Relaxed structures from a DFT study of Cr at the coincidence interface of Cu(111) with N-terminated WC-type TaN(0001)

They can include metastable forms and reference structures, such as a clean host or a free molecule. Learned potentials proposed many of the starting structures, and made any amorphous part.

A periodic cell (CrCu83N36Ta27, net moment 1.7 μB), relaxed in r2SCAN with the first 30 atoms held:
147
Lattice="7.5849 4.3791 0 -7.5849 4.3791 0 0 0 23.9352" pbc="T T T"
Ta 0.839 1.458 19.832
Ta -1.682 2.921 19.832
Ta 3.375 2.921 19.832
Ta -4.218 4.385 19.832
Ta 0.839 4.386 19.832
Ta 5.896 4.386 19.832
Ta -1.69 5.837 19.832
Ta 3.367 5.837 19.832
Ta 0.846 7.3 19.832
N -3.373 2.922 20.979
N 1.684 2.921 20.979
N -0.844 7.301 20.979
N -0.844 1.462 21.097
N -5.901 4.381 21.088
N -0.844 4.381 21.088
N 4.212 4.381 21.088
N -3.372 5.841 21.097
N 1.684 5.841 21.097
Cu 0.449 0.778 22.65
Cu -0.899 2.923 22.65
Cu 4.158 2.923 22.65
Cu -4.611 5.063 22.65
Cu 0.446 5.063 22.65
Cu 5.502 5.063 22.65
Cu -2.079 5.157 22.65
Cu 2.977 5.157 22.65
Cu 1.63 7.302 22.65
Cu -3.373 2.922 22.855
Cu 1.684 2.921 22.855
Cu -0.844 7.301 22.855
Cu -2.135 2.237 0.845
Cu 2.921 2.238 0.846
Cu 0.363 2.264 0.834
Cu -5.935 4.448 0.769
Cu -0.879 4.447 0.769
Cu 4.177 4.447 0.769
Cu -3.393 4.463 0.826
Cu 1.665 4.464 0.826
Cu 6.721 4.462 0.827
Cu -2.167 6.644 0.833
Cu 0.391 6.615 0.846
Cu 2.891 6.644 0.834
Cu -0.91 1.592 2.897
Cu 1.612 1.589 2.877
Cu -4.71 3.791 2.872
Cu -2.171 3.785 2.873
Cu 0.348 3.79 2.867
Cu 2.888 3.786 2.875
Cu 5.403 3.79 2.87
Cu -3.441 5.973 2.896
Cu -0.919 5.968 2.877
Cu 1.617 5.974 2.896
Cu 4.141 5.969 2.876
Cu 0.359 8.163 2.874
Cu 0.325 0.926 4.938
Cu -3.475 3.121 4.935
Cu -0.942 3.119 4.935
Cu 1.587 3.119 4.933
Cu 4.113 3.119 4.942
Cu -4.738 5.31 4.938
Cu -2.212 5.307 4.94
Cu 0.318 5.31 4.929
Cu 2.85 5.311 4.939
Cu 5.376 5.311 4.933
Cu -0.945 7.497 4.933
Cu 1.586 7.498 4.946
Cu 0.292 2.444 6.996
Cu 2.819 2.447 7.01
Cu -2.242 2.455 6.993
Cu -6.024 4.643 6.994
Cu -0.979 4.642 6.974
Cu 1.549 4.648 6.981
Cu 4.087 4.644 6.98
Cu 6.612 4.646 6.981
Cu -3.514 4.65 7.001
Cu -2.243 6.824 7.005
Cu 0.29 6.827 7
Cu 2.818 6.829 7.015
Cu -2.283 3.998 9.031
Cu 0.24 3.979 9.013
Cu 2.79 3.992 9.01
Cu 5.335 3.975 9.026
Cu 0.266 8.367 9.025
Cu -1.03 1.804 9.06
Cu 1.531 1.759 9.085
Cu -4.797 3.988 9.075
Cu -0.994 6.138 9.059
Cu 4.065 6.14 9.074
Cu -3.557 6.176 9.126
Cu 1.515 6.164 9.092
Cu 1.484 3.343 10.949
Cu -3.548 3.305 11.014
Cu 4.04 3.403 11.043
Cu -1 7.63 10.992
Cu 0.159 1.142 11.06
Cu -1.055 3.335 11.085
Cu -2.292 5.521 11.111
Cu 2.771 5.542 11.124
Cu 1.479 7.709 11.081
Cu 0.273 5.455 11.223
Cu 5.326 5.468 11.221
Cr -4.906 5.635 11.66
N -0.823 1.431 12.775
N 1.766 2.802 12.777
N -5.839 4.352 12.787
N -0.832 4.356 12.767
N 4.236 4.359 12.776
N -3.357 5.777 12.8
N 1.712 5.816 12.774
N -0.823 7.275 12.839
N -3.348 2.889 12.855
Ta 0.857 1.428 14.032
Ta -1.652 2.897 14.004
Ta 3.402 2.897 14.035
Ta 5.921 4.35 14.005
Ta 0.864 4.35 13.996
Ta -1.65 5.809 14.027
Ta 3.382 5.806 14.009
Ta 0.86 7.26 14.023
Ta -4.184 4.335 14.071
N -0.829 1.441 15.503
N -3.352 2.894 15.517
N 1.703 2.896 15.501
N -5.886 4.361 15.518
N -0.822 4.361 15.497
N 4.229 4.362 15.505
N -3.356 5.821 15.521
N 1.695 5.815 15.498
N -0.826 7.278 15.507
Ta 0.853 1.446 16.927
Ta -1.674 2.905 16.923
Ta 3.382 2.906 16.928
Ta -4.202 4.364 16.938
Ta 0.854 4.364 16.918
Ta 5.91 4.366 16.922
Ta -1.673 5.825 16.926
Ta 3.381 5.824 16.924
Ta 0.853 7.283 16.926
N -0.838 1.452 18.343
N -3.363 2.908 18.34
N 1.691 2.912 18.337
N -5.895 4.372 18.346
N -0.836 4.371 18.341
N 4.221 4.372 18.342
N -3.365 5.833 18.348
N 1.691 5.83 18.342
N -0.837 7.291 18.337

A periodic cell (CrCu83N36Ta27, net moment 3.2 μB), relaxed in r2SCAN with the first 30 atoms held:
147
Lattice="7.5849 4.3791 0 -7.5849 4.3791 0 0 0 23.9352" pbc="T T T"
Ta 0.839 1.458 19.832
Ta -1.682 2.921 19.832
Ta 3.375 2.921 19.832
Ta -4.218 4.385 19.832
Ta 0.839 4.386 19.832
Ta 5.896 4.386 19.832
Ta -1.69 5.837 19.832
Ta 3.367 5.837 19.832
Ta 0.846 7.3 19.832
N -3.373 2.922 20.979
N 1.684 2.921 20.979
N -0.844 7.301 20.979
N -0.844 1.462 21.097
N -5.901 4.381 21.088
N -0.844 4.381 21.088
N 4.212 4.381 21.088
N -3.372 5.841 21.097
N 1.684 5.841 21.097
Cu 0.449 0.778 22.65
Cu -0.899 2.923 22.65
Cu 4.158 2.923 22.65
Cu -4.611 5.063 22.65
Cu 0.446 5.063 22.65
Cu 5.502 5.063 22.65
Cu -2.079 5.157 22.65
Cu 2.977 5.157 22.65
Cu 1.63 7.302 22.65
Cu -3.373 2.922 22.855
Cu 1.684 2.921 22.855
Cu -0.844 7.301 22.855
Cu -2.103 2.169 0.838
Cu 0.398 2.196 0.838
Cu 2.955 2.17 0.837
Cu -5.901 4.38 0.773
Cu -3.357 4.396 0.838
Cu -0.845 4.381 0.773
Cu 1.699 4.397 0.837
Cu 4.213 4.38 0.773
Cu 6.756 4.397 0.838
Cu 0.426 6.549 0.838
Cu -2.13 6.575 0.839
Cu 2.927 6.576 0.839
Cu -0.843 1.463 2.9
Cu 1.682 1.455 2.878
Cu -4.638 3.657 2.882
Cu -2.101 3.652 2.88
Cu 0.418 3.657 2.879
Cu 2.956 3.652 2.877
Cu 5.475 3.656 2.882
Cu -3.373 5.842 2.9
Cu -0.846 5.835 2.882
Cu 1.685 5.84 2.9
Cu 4.21 5.835 2.881
Cu 0.427 8.03 2.881
Cu 0.425 0.734 4.945
Cu -3.368 2.922 4.949
Cu -0.839 2.924 4.947
Cu 1.688 2.922 4.941
Cu 4.215 2.925 4.944
Cu -4.634 5.113 4.948
Cu -2.11 5.114 4.944
Cu 0.423 5.111 4.945
Cu 2.951 5.111 4.947
Cu 5.484 5.116 4.944
Cu 1.689 7.298 4.944
Cu -0.84 7.301 4.951
Cu -2.091 2.198 7.018
Cu 0.425 2.19 7.011
Cu 2.96 2.195 7.01
Cu -5.895 4.37 6.984
Cu -3.375 4.39 7.017
Cu -0.85 4.392 6.984
Cu 1.687 4.387 7.01
Cu 4.231 4.391 6.984
Cu 6.751 4.392 7.015
Cu -2.112 6.572 7.016
Cu 0.433 6.566 7.015
Cu 2.953 6.563 7.018
Cu 1.705 1.428 9.032
Cu 0.389 3.662 9.033
Cu 2.981 3.684 9.031
Cu -0.825 1.474 9.133
Cu -4.652 3.639 9.062
Cu -2.104 3.682 9.061
Cu 5.475 3.659 9.057
Cu -0.836 5.834 9.058
Cu 1.693 5.83 9.133
Cu 4.244 5.832 9.062
Cu -3.378 5.85 9.133
Cu 0.435 8.039 9.057
Cu -3.366 2.925 10.987
Cr 1.691 2.924 11.04
Cu -0.838 7.303 10.985
Cu 0.437 0.739 11.181
Cu -0.908 2.928 11.197
Cu 4.21 2.93 11.181
Cu -4.598 5.051 11.197
Cu 0.427 5.103 11.182
Cu 5.517 5.077 11.187
Cu -2.086 5.161 11.186
Cu 2.994 5.173 11.197
Cu 1.641 7.293 11.187
N 4.212 4.395 12.75
N -0.851 1.471 12.757
N -5.89 4.379 12.75
N -0.853 4.377 12.75
N -3.375 5.833 12.757
N 1.694 5.845 12.757
N -3.372 2.923 12.866
N 1.685 2.923 12.88
N -0.844 7.302 12.864
Ta 0.835 1.449 14.022
Ta -1.679 2.923 14.013
Ta 3.386 2.923 14.021
Ta -4.217 4.387 14.014
Ta 0.834 4.394 14.022
Ta 5.899 4.381 14.014
Ta -1.686 5.843 14.014
Ta 3.367 5.837 14.013
Ta 0.841 7.302 14.014
N -0.842 1.461 15.503
N -3.372 2.922 15.507
N 1.685 2.922 15.508
N -5.902 4.382 15.502
N -0.842 4.383 15.502
N 4.213 4.38 15.502
N -3.372 5.843 15.503
N 1.683 5.841 15.503
N -0.844 7.301 15.511
Ta 0.842 1.463 16.924
Ta -1.687 2.922 16.923
Ta 3.369 2.922 16.924
Ta -4.215 4.381 16.923
Ta 0.842 4.381 16.924
Ta 5.899 4.381 16.923
Ta -1.686 5.842 16.923
Ta 3.37 5.842 16.923
Ta 0.841 7.301 16.923
N -0.844 1.463 18.344
N -3.372 2.922 18.337
N 1.684 2.922 18.338
N -5.9 4.381 18.342
N -0.844 4.381 18.343
N 4.213 4.382 18.342
N -3.373 5.841 18.343
N 1.685 5.841 18.343
N -0.844 7.301 18.337

A periodic cell (CrCu83N36Ta27, net moment 4.4 μB), relaxed in r2SCAN with the first 30 atoms held:
147
Lattice="7.5849 4.3791 0 -7.5849 4.3791 0 0 0 23.9352" pbc="T T T"
Ta 0.839 1.458 19.832
Ta -1.682 2.921 19.832
Ta 3.375 2.921 19.832
Ta -4.218 4.385 19.832
Ta 0.839 4.386 19.832
Ta 5.896 4.386 19.832
Ta -1.69 5.837 19.832
Ta 3.367 5.837 19.832
Ta 0.846 7.3 19.832
N -3.373 2.922 20.979
N 1.684 2.921 20.979
N -0.844 7.301 20.979
N -0.844 1.462 21.097
N -5.901 4.381 21.088
N -0.844 4.381 21.088
N 4.212 4.381 21.088
N -3.372 5.841 21.097
N 1.684 5.841 21.097
Cu 0.449 0.778 22.65
Cu -0.899 2.923 22.65
Cu 4.158 2.923 22.65
Cu -4.611 5.063 22.65
Cu 0.446 5.063 22.65
Cu 5.502 5.063 22.65
Cu -2.079 5.157 22.65
Cu 2.977 5.157 22.65
Cu 1.63 7.302 22.65
Cu -3.373 2.922 22.855
Cu 1.684 2.921 22.855
Cu -0.844 7.301 22.855
Cu -2.103 2.17 0.836
Cu 0.398 2.196 0.837
Cu 2.955 2.169 0.837
Cu -5.902 4.381 0.771
Cu -3.357 4.397 0.837
Cu -0.844 4.379 0.771
Cu 1.7 4.397 0.837
Cu 4.213 4.381 0.771
Cu 6.756 4.396 0.836
Cu 0.426 6.548 0.837
Cu -2.13 6.575 0.838
Cu 2.926 6.575 0.838
Cu -0.844 1.462 2.894
Cu 1.682 1.456 2.878
Cu -4.643 3.658 2.877
Cu -2.103 3.651 2.876
Cu 0.419 3.656 2.878
Cu 2.959 3.653 2.875
Cu 5.475 3.655 2.878
Cu -3.373 5.841 2.904
Cu -0.847 5.829 2.876
Cu 1.684 5.841 2.904
Cu 4.209 5.835 2.878
Cu 0.426 8.029 2.876
Cu 0.423 0.732 4.936
Cu -3.379 2.928 4.935
Cu -0.84 2.923 4.936
Cu 1.698 2.928 4.934
Cu 4.221 2.925 4.949
Cu -4.638 5.115 4.95
Cu -2.107 5.107 4.949
Cu 0.423 5.107 4.949
Cu 2.955 5.114 4.948
Cu 5.479 5.112 4.936
Cu -0.84 7.289 4.935
Cu 1.684 7.305 4.948
Cu -2.115 2.203 6.983
Cu 0.441 2.2 6.984
Cu 2.968 2.199 7.015
Cu -5.905 4.389 7
Cu -3.379 4.391 7.014
Cu -0.839 4.373 7
Cu 1.697 4.392 7.012
Cu 4.226 4.388 7
Cu 6.743 4.366 6.983
Cu -2.104 6.558 7.015
Cu 0.43 6.562 7.013
Cu 2.942 6.575 7.013
Cu 1.733 1.445 9.066
Cr -0.839 1.462 9.112
Cu -4.649 3.647 9.068
Cu 5.444 3.624 9.066
Cu -2.109 3.699 9.065
Cu 0.421 3.679 9.061
Cu 2.957 3.67 9.068
Cu -3.367 5.842 9.129
Cu -0.825 5.83 9.068
Cu 1.689 5.843 9.127
Cu 4.196 5.825 9.061
Cu 0.45 8.022 9.06
Cu -3.354 2.912 10.987
Cu 1.671 2.916 10.987
Cu -0.838 7.32 10.987
Cu 0.463 0.77 11.225
Cu -0.891 2.937 11.225
Cu 4.149 2.915 11.196
Cu -4.592 5.057 11.196
Cu 0.452 5.078 11.195
Cu 5.494 5.061 11.225
Cu -2.075 5.174 11.196
Cu 2.969 5.153 11.195
Cu 1.645 7.295 11.196
N -0.844 1.464 12.765
N -5.897 4.385 12.756
N -0.845 4.386 12.756
N 4.213 4.381 12.756
N -3.372 5.843 12.762
N 1.685 5.843 12.76
N -3.371 2.925 12.867
N 1.686 2.922 12.868
N -0.845 7.302 12.867
Ta 0.841 1.459 14.02
Ta -1.682 2.924 14.019
Ta 3.375 2.923 14.017
Ta -4.216 4.386 14.017
Ta 0.84 4.385 14.016
Ta 5.897 4.385 14.02
Ta -1.688 5.838 14.017
Ta 3.369 5.838 14.015
Ta 0.847 7.303 14.015
N -0.843 1.463 15.508
N -3.372 2.922 15.511
N 1.685 2.922 15.511
N -5.9 4.381 15.505
N -0.843 4.382 15.505
N 4.213 4.382 15.505
N -3.372 5.842 15.506
N 1.685 5.842 15.505
N -0.843 7.301 15.511
Ta 0.842 1.462 16.925
Ta -1.687 2.922 16.925
Ta 3.37 2.922 16.925
Ta -4.215 4.381 16.925
Ta 0.842 4.382 16.924
Ta 5.899 4.382 16.925
Ta -1.686 5.842 16.924
Ta 3.37 5.842 16.924
Ta 0.842 7.301 16.924
N -0.844 1.462 18.345
N -3.372 2.922 18.338
N 1.685 2.922 18.338
N -5.9 4.381 18.343
N -0.844 4.382 18.343
N 4.213 4.382 18.343
N -3.372 5.841 18.344
N 1.684 5.841 18.344
N -0.844 7.301 18.338

A periodic cell (CrCu83N36Ta27, net moment 4.1 μB), relaxed in r2SCAN with the first 30 atoms held:
147
Lattice="7.5849 4.3791 0 -7.5849 4.3791 0 0 0 23.9352" pbc="T T T"
Ta 0.839 1.458 19.832
Ta -1.682 2.921 19.832
Ta 3.375 2.921 19.832
Ta -4.218 4.385 19.832
Ta 0.839 4.386 19.832
Ta 5.896 4.386 19.832
Ta -1.69 5.837 19.832
Ta 3.367 5.837 19.832
Ta 0.846 7.3 19.832
N -3.373 2.922 20.979
N 1.684 2.921 20.979
N -0.844 7.301 20.979
N -0.844 1.462 21.097
N -5.901 4.381 21.088
N -0.844 4.381 21.088
N 4.212 4.381 21.088
N -3.372 5.841 21.097
N 1.684 5.841 21.097
Cu 0.449 0.778 22.65
Cu -0.899 2.923 22.65
Cu 4.158 2.923 22.65
Cu -4.611 5.063 22.65
Cu 0.446 5.063 22.65
Cu 5.502 5.063 22.65
Cu -2.079 5.157 22.65
Cu 2.977 5.157 22.65
Cu 1.63 7.302 22.65
Cu -3.373 2.922 22.855
Cu 1.684 2.921 22.855
Cu -0.844 7.301 22.855
Cu -2.101 2.171 0.836
Cu 0.397 2.196 0.837
Cu 2.952 2.171 0.836
Cu -5.902 4.381 0.772
Cu -3.359 4.398 0.838
Cu -0.846 4.382 0.771
Cu 1.7 4.398 0.836
Cu 4.212 4.381 0.773
Cu 6.755 4.397 0.838
Cu 0.426 6.548 0.836
Cu -2.131 6.577 0.838
Cu 2.926 6.577 0.839
Cu -0.845 1.462 2.899
Cu 1.679 1.455 2.877
Cu -4.64 3.658 2.884
Cu -2.104 3.654 2.876
Cu 0.416 3.658 2.873
Cu 2.955 3.654 2.876
Cu 5.473 3.658 2.884
Cu -3.379 5.846 2.897
Cu -0.85 5.836 2.877
Cu 1.684 5.843 2.899
Cu 4.213 5.838 2.877
Cu 0.426 8.027 2.876
Cu 0.421 0.722 4.934
Cu -3.366 2.928 4.95
Cu -0.842 2.926 4.936
Cu 1.687 2.925 4.934
Cu 4.21 2.929 4.949
Cu -4.64 5.119 4.949
Cu -2.119 5.121 4.932
Cu 0.421 5.116 4.936
Cu 2.959 5.121 4.936
Cu -0.843 7.299 4.949
Cu 5.482 5.118 4.95
Cu 1.688 7.3 4.951
Cu -2.087 2.202 7.022
Cu 0.421 2.168 6.981
Cu 2.947 2.204 7.023
Cu -5.899 4.379 6.996
Cu -3.383 4.4 7.012
Cu -0.865 4.401 6.961
Cu 1.704 4.402 6.983
Cu 4.223 4.393 6.996
Cu 6.742 4.381 7.014
Cu -2.12 6.576 7.012
Cu 0.432 6.565 7.021
Cu 2.958 6.575 7.016
Cr 0.397 3.656 9.049
Cu -0.857 1.436 9.133
Cu 1.711 1.431 9.07
Cu -4.654 3.654 9.066
Cu -2.135 3.68 9.062
Cu 2.982 3.681 9.072
Cu 5.46 3.652 9.065
Cu -3.372 5.849 9.131
Cu 4.231 5.832 9.066
Cu -0.846 5.862 9.057
Cu 1.704 5.872 9.136
Cu 0.431 8.055 9.065
Cu -3.374 2.916 10.992
Cu 1.719 2.911 11.01
Cu -0.835 7.309 10.992
Cu 0.455 0.789 11.192
Cu -0.901 2.91 11.213
Cu 4.184 2.911 11.2
Cu -4.59 5.061 11.199
Cu -2.062 5.15 11.185
Cu 0.463 5.075 11.222
Cu 5.505 5.059 11.199
Cu 2.977 5.152 11.194
Cu 1.64 7.31 11.2
N -0.844 1.463 12.762
N -5.9 4.385 12.752
N -0.84 4.382 12.756
N 4.214 4.384 12.752
N -3.371 5.84 12.757
N 1.685 5.843 12.765
N -3.371 2.922 12.868
N 1.685 2.924 12.878
N -0.843 7.301 12.868
Ta 0.84 1.457 14.018
Ta -1.681 2.922 14.018
Ta 3.377 2.922 14.016
Ta -4.215 4.384 14.014
Ta 0.841 4.385 14.023
Ta 5.898 4.384 14.016
Ta -1.688 5.837 14.015
Ta 3.37 5.837 14.016
Ta 0.849 7.301 14.017
N -0.843 1.461 15.506
N -3.371 2.922 15.51
N 1.686 2.921 15.513
N -5.9 4.381 15.504
N -0.843 4.381 15.506
N 4.214 4.381 15.504
N -3.371 5.841 15.504
N 1.686 5.842 15.507
N -0.843 7.3 15.51
Ta 0.843 1.462 16.925
Ta -1.686 2.921 16.925
Ta 3.37 2.921 16.924
Ta -4.214 4.381 16.924
Ta 0.843 4.381 16.926
Ta 5.899 4.381 16.924
Ta -1.686 5.841 16.924
Ta 3.371 5.841 16.924
Ta 0.842 7.301 16.924
N -0.843 1.462 18.344
N -3.372 2.921 18.338
N 1.685 2.921 18.338
N -5.9 4.381 18.343
N -0.844 4.381 18.344
N 4.213 4.381 18.343
N -3.372 5.841 18.344
N 1.685 5.841 18.345
N -0.844 7.3 18.338

A slab (CrCu84N36Ta27, net moment 0.5 μB), relaxed in r2SCAN with the first 30 atoms held:
148
Lattice="7.5849 4.3791 0 -7.5849 4.3791 0 0 0 35.15" pbc="T T F"
Ta 0.838 1.462 13.418
Ta -1.683 2.925 13.418
Ta 3.374 2.925 13.418
Ta -4.218 4.389 13.418
Ta 0.839 4.39 13.418
Ta 5.895 4.39 13.418
Ta -1.69 5.841 13.418
Ta 3.366 5.841 13.418
Ta 0.846 7.304 13.418
N -3.373 2.926 14.565
N 1.684 2.925 14.565
N -0.845 7.305 14.565
N -0.845 1.466 14.683
N -5.901 4.385 14.675
N -0.845 4.385 14.675
N 4.212 4.385 14.675
N -3.373 5.845 14.683
N 1.684 5.845 14.683
Cu 0.448 0.782 16.236
Cu -0.899 2.927 16.236
Cu 4.157 2.927 16.236
Cu -4.612 5.067 16.236
Cu 0.445 5.067 16.236
Cu 5.502 5.067 16.236
Cu -2.08 5.161 16.236
Cu 2.977 5.161 16.236
Cu 1.629 7.306 16.236
Cu -3.373 2.926 16.441
Cu 1.684 2.925 16.441
Cu -0.845 7.305 16.441
Cr -0.002 0.006 5.472
N -0.805 1.396 6.39
N -5.981 4.385 6.39
N -0.805 7.374 6.39
N -3.387 2.902 6.455
N 1.677 2.914 6.485
N -0.817 4.385 6.455
N 4.226 4.385 6.485
N -3.387 5.869 6.455
N 1.677 5.857 6.485
Ta 3.376 2.913 7.489
Ta -4.188 4.385 7.55
Ta 0.827 4.385 7.49
Ta -1.701 5.821 7.55
Ta 3.376 5.857 7.49
Ta 0.858 1.495 7.63
Ta -1.701 2.949 7.55
Ta 5.863 4.385 7.63
Ta 0.858 7.276 7.63
N -0.846 1.469 9.09
N -3.366 2.938 9.102
N 1.681 2.921 9.117
N -5.898 4.385 9.09
N -0.859 4.385 9.102
N 4.217 4.385 9.116
N -3.366 5.833 9.102
N 1.681 5.85 9.116
N -0.846 7.302 9.091
Ta 0.842 1.467 10.518
Ta -1.689 2.927 10.504
Ta 3.369 2.925 10.503
Ta -4.214 4.385 10.504
Ta 0.84 4.385 10.503
Ta 5.896 4.385 10.518
Ta -1.688 5.844 10.504
Ta 3.37 5.846 10.503
Ta 0.841 7.304 10.518
N -0.845 1.467 11.935
N -3.374 2.924 11.922
N 1.685 2.929 11.924
N -5.901 4.385 11.934
N -0.843 4.385 11.927
N 4.208 4.385 11.929
N -3.374 5.846 11.928
N 1.685 5.842 11.93
N -0.845 7.304 11.929
Cu -5.903 4.384 18.298
Cu -0.846 4.384 18.298
Cu 4.211 4.384 18.298
Cu -2.104 2.175 18.366
Cu 0.397 2.2 18.365
Cu 2.953 2.175 18.366
Cu -3.359 4.401 18.365
Cu 1.698 4.401 18.365
Cu 6.754 4.401 18.365
Cu -2.131 6.579 18.365
Cu 0.425 6.554 18.366
Cu 2.926 6.579 18.365
Cu -0.847 1.466 20.435
Cu 1.679 1.458 20.411
Cu -4.643 3.66 20.411
Cu -2.103 3.656 20.411
Cu 0.413 3.66 20.411
Cu 2.953 3.656 20.411
Cu 5.47 3.66 20.411
Cu -3.375 5.845 20.435
Cu -0.85 5.837 20.411
Cu 1.681 5.845 20.435
Cu 4.207 5.837 20.411
Cu 0.425 8.035 20.411
Cu 0.419 0.735 22.487
Cu -3.374 2.925 22.474
Cu -0.846 2.928 22.486
Cu 1.683 2.925 22.474
Cu 4.211 2.927 22.486
Cu -4.64 5.114 22.487
Cu -2.109 5.114 22.486
Cu 0.417 5.114 22.486
Cu 2.947 5.114 22.486
Cu 5.473 5.114 22.486
Cu -0.846 7.304 22.474
Cu 1.683 7.307 22.486
Cu -2.111 2.196 24.548
Cu 0.419 2.196 24.549
Cu 2.946 2.196 24.548
Cu -3.374 4.384 24.549
Cu 1.682 4.384 24.549
Cu 6.739 4.384 24.549
Cu -2.109 6.576 24.549
Cu 0.418 6.575 24.549
Cu 2.948 6.576 24.549
Cu -5.903 4.385 24.551
Cu -0.846 4.385 24.551
Cu 4.21 4.385 24.551
Cu -0.844 1.467 26.608
Cu 1.684 1.467 26.609
Cu -4.636 3.656 26.609
Cu -2.108 3.656 26.609
Cu 0.42 3.657 26.609
Cu 2.948 3.656 26.609
Cu 5.477 3.656 26.609
Cu -3.372 5.846 26.608
Cu -0.844 5.846 26.609
Cu 1.684 5.846 26.608
Cu 4.212 5.846 26.609
Cu 0.42 8.036 26.609
Cu 0.419 0.736 28.651
Cu -3.374 2.926 28.65
Cu -0.846 2.926 28.651
Cu 1.683 2.926 28.65
Cu 4.211 2.926 28.651
Cu -4.638 5.115 28.651
Cu -2.11 5.115 28.651
Cu 0.419 5.115 28.651
Cu 2.947 5.115 28.651
Cu 5.475 5.115 28.651
Cu -0.845 7.305 28.65
Cu 1.683 7.305 28.651

A slab (CrCu83N36Ta27, net moment 4.2 μB), relaxed in r2SCAN with the first 30 atoms held:
147
Lattice="7.5849 4.3791 0 -7.5849 4.3791 0 0 0 35.15" pbc="T T F"
Ta 0.838 1.462 13.418
Ta -1.683 2.925 13.418
Ta 3.374 2.925 13.418
Ta -4.218 4.389 13.418
Ta 0.839 4.39 13.418
Ta 5.895 4.39 13.418
Ta -1.69 5.841 13.418
Ta 3.366 5.841 13.418
Ta 0.846 7.304 13.418
N -3.373 2.926 14.565
N 1.684 2.925 14.565
N -0.845 7.305 14.565
N -0.845 1.466 14.683
N -5.901 4.385 14.675
N -0.845 4.385 14.675
N 4.212 4.385 14.675
N -3.373 5.845 14.683
N 1.684 5.845 14.683
Cu 0.448 0.782 16.236
Cu -0.899 2.927 16.236
Cu 4.157 2.927 16.236
Cu -4.612 5.067 16.236
Cu 0.445 5.067 16.236
Cu 5.502 5.067 16.236
Cu -2.08 5.161 16.236
Cu 2.977 5.161 16.236
Cu 1.629 7.306 16.236
Cu -3.373 2.926 16.441
Cu 1.684 2.925 16.441
Cu -0.845 7.305 16.441
N -0.844 1.464 6.495
N -3.372 2.923 6.496
N 1.684 2.924 6.496
N -5.9 4.383 6.495
N -0.844 4.383 6.495
N 4.213 4.383 6.495
N -3.372 5.843 6.495
N 1.684 5.843 6.495
N -0.844 7.303 6.496
Ta 0.84 1.466 7.539
Ta -1.688 2.926 7.539
Ta 3.368 2.926 7.539
Ta -4.217 4.386 7.539
Ta 0.84 4.386 7.539
Ta 5.896 4.386 7.539
Ta -1.688 5.846 7.539
Ta 3.368 5.846 7.539
Ta 0.84 7.306 7.539
N -0.845 1.466 9.103
N -3.373 2.926 9.104
N 1.683 2.926 9.104
N -5.902 4.386 9.103
N -0.845 4.385 9.103
N 4.211 4.385 9.103
N -3.374 5.845 9.103
N 1.683 5.845 9.103
N -0.845 7.305 9.104
Ta 0.841 1.466 10.509
Ta -1.688 2.925 10.509
Ta 3.369 2.925 10.51
Ta -4.216 4.385 10.509
Ta 0.841 4.385 10.509
Ta 5.897 4.385 10.509
Ta -1.688 5.845 10.509
Ta 3.369 5.845 10.509
Ta 0.84 7.305 10.509
N -0.845 1.466 11.931
N -3.373 2.925 11.925
N 1.683 2.925 11.925
N -5.901 4.385 11.931
N -0.845 4.385 11.931
N 4.212 4.385 11.931
N -3.373 5.845 11.932
N 1.683 5.845 11.931
N -0.845 7.305 11.925
Cu -5.901 4.384 18.299
Cu -0.846 4.384 18.297
Cu 4.212 4.384 18.299
Cu -2.102 2.175 18.365
Cu 0.398 2.199 18.365
Cu 2.953 2.175 18.365
Cu -3.359 4.4 18.366
Cu 1.699 4.401 18.365
Cu 6.755 4.4 18.366
Cu -2.13 6.579 18.366
Cu 0.426 6.553 18.365
Cu 2.927 6.579 18.366
Cu -0.845 1.464 20.435
Cu 1.68 1.456 20.411
Cu -4.642 3.659 20.415
Cu -2.102 3.656 20.411
Cu 0.415 3.659 20.409
Cu 2.955 3.656 20.411
Cu 5.471 3.659 20.415
Cu -3.377 5.846 20.434
Cu -0.849 5.836 20.411
Cu 1.683 5.844 20.435
Cu 4.211 5.838 20.411
Cu 0.426 8.031 20.41
Cu 0.423 0.727 22.48
Cu -3.367 2.927 22.477
Cu -0.842 2.927 22.483
Cu 1.686 2.925 22.47
Cu 4.211 2.929 22.49
Cu -4.64 5.115 22.49
Cu -2.112 5.118 22.48
Cu 0.42 5.113 22.483
Cu 2.957 5.117 22.48
Cu 5.48 5.115 22.491
Cu -0.842 7.3 22.477
Cu 1.686 7.302 22.49
Cu 0.423 2.181 24.536
Cu -0.855 4.391 24.539
Cu 1.699 4.391 24.536
Cu -2.112 6.576 24.55
Cu -2.099 2.199 24.56
Cu 2.942 2.2 24.559
Cu -5.901 4.377 24.552
Cu -3.376 4.388 24.55
Cu 4.22 4.389 24.553
Cu 6.744 4.375 24.55
Cu 0.421 6.565 24.558
Cu 2.959 6.577 24.55
Cu -0.86 1.439 26.622
Cu 1.707 1.439 26.623
Cu -4.633 3.654 26.614
Cu -2.137 3.65 26.623
Cu 2.984 3.652 26.623
Cu 5.48 3.654 26.614
Cu -3.367 5.843 26.617
Cu 4.214 5.843 26.619
Cu -0.853 5.873 26.623
Cu 1.702 5.873 26.622
Cu 0.424 8.036 26.618
Cr 0.423 3.654 26.672
Cu 0.423 0.745 28.659
Cu -3.382 2.915 28.669
Cu -0.864 2.911 28.733
Cu 1.708 2.911 28.732
Cu 4.227 2.915 28.668
Cu -4.62 5.107 28.667
Cu -2.096 5.108 28.659
Cu 0.422 5.138 28.732
Cu 2.941 5.108 28.66
Cu 5.465 5.107 28.668
Cu -0.84 7.318 28.667
Cu 1.685 7.318 28.667
